| Compound | Symmetry | Theory | Remark | K_0 [GPa] |
|---|---|---|---|---|
| AgCu3Al2 | Cmmm | EAM (force field) | doubtful: it relaxed to a cell whose proportions differ from the given one's by over 8% | 115 |